Calculated properties

Formula	Symmetry	Case	Method	Mean distance to the nearest neighbour [Å]	Distance between the film's outermost nuclei [Å]	Shortest distance between two atoms [Å]
PtZnIn	F-43m	(110) surface, 10.9 Å film	DFT (r2SCAN)	2.617	9.025	2.565